First-principles data

r2SCAN+SOC run on cubic MgMo2O4 (Fd-3m, cubic), at 12 GPa finished: N(E) within ~0.4 eV of E_F = 0.430 states/eV per atom
HSE run on Al5Bi3Se3 (Pmm2) finished: calculated smallest direct gap = 0.606 eV